{"compound": "titanium tin selenide TiSnSe4", "system": "sheet, in-plane strain: +0.8%, biaxial", "method": "GGA-PBE", "work function [eV]": 5.86}